According to PET-OMat-S (machine-learned potential), orthorhombic CoIr$_{4}$Y (Cmmm, no. 65) (pressurized to 2.5 GPa) has a volume of 16.4 Å³ per atom.
At the HSE06 level, tetragonal AuHfMn (I4mm, no. 107) (remark: not the ground state) shows a volume of 18.3 Å³ per atom.